WC predicts that Ga4N2PAs in Pm has a DOS near EF (about ±0.2 eV) of 0.108 states/eV per atom.

DFT (LDA) predicts that Ni4Mo in I4/m has a DOS near EF (about ±0.2 eV) of 0.987 states/eV per atom.

r²SCAN-L predicts that GaCuZn4As in P4/mmm has a DOS near EF (about ±0.2 eV) of 0.337 states/eV per atom.

DFT (LDA) predicts that Mg3PdAl3Ge2 in P-62m has a DOS near EF (about ±0.2 eV) of 0.199 states/eV per atom.

optB88-vdW gives GaNi4Ta in F-43m a DOS near EF (about ±0.2 eV) of 0.943 states/eV per atom.

DFT (r2SCAN) predicts that GaIn3PSb3 in R3m (at 1 GPa) has a DOS near EF (about ±0.2 eV) of 0.029 states/eV per atom.

r²SCAN+rVV10 predicts that NiRhRu2 in P2/m (remark: doubtful: the average over energy may be far from the value at the Fermi level itself, and can even change the other way) has a DOS near EF (about ±0.2 eV) of 1.258 states/eV per atom.

DFT (r2SCAN) predicts that GaRu3 in I4/mmm (on the lattice of Mn3Ga) has a DOS near EF (about ±0.2 eV) of 1.343 states/eV per atom and a ⟨vF⟩ of 3.103 10⁵ m/s.

DFT (r2SCAN) predicts that RuAl5 in Pmmm has a DOS near EF (about ±0.2 eV) of 0.372 states/eV per atom, an isotropically averaged Drude plasma energy of 6.748 eV and an orientationally averaged ρλ figure of merit of 10.19 10⁻¹⁶ Ω m².

LDA+SOC gives Al2CuTa in P4/mmm (on the lattice of TaCuGa2) a DOS near EF (about ±0.2 eV) of 0.263 states/eV per atom and a ⟨vF⟩ of 6.203 10⁵ m/s.

LAK predicts that CoPt2Ni in P2/m (+1.2% biaxial strain in the (001) plane) has a DOS near EF (about ±0.2 eV) of 0.402 states/eV per atom, a ⟨vF⟩ of 6.066 10⁵ m/s, a spin polarisation near the Fermi level of -24.41 % and a largest atomic spin magnetic moment of 2.159 μ_B.

WC predicts that InPd2Ta in P4/mmm has a DOS near EF (about ±0.2 eV) of 0.655 states/eV per atom and a ⟨vF⟩ of 4.915 10⁵ m/s.